Formula, Space group, Theory, Formation enthalpy [eV per atom]
Sn4SbTe2Se, P2/m, r²SCAN+rVV10, -0.22
YMgPt2, P4/mmm, r2SCAN meta-GGA, -1.07
K2SnF8, C2/m, r2SCAN meta-GGA, -2.43
Y3CoO6, Cmc2_1, r²SCAN+U, -3.25
Li6ZnGe2, C2/m, r2SCAN meta-GGA, -0.34
Ga2SiS, I-42d, r2SCAN meta-GGA, -0.34
Hf3CTe, Cmcm, r2SCAN meta-GGA, -0.76
RbBaVSe4, P2_1/m, r²SCAN+rVV10, -1.47